formula; symmetry; method; remark; energy of mixing from PdTe and PdS in the P63/mmc structure [meV/atom]
Pd6TeS5; R32, rhombohedral; MS-PBEl; doubtful: it includes the strain energy of another functional's geometry; 25.63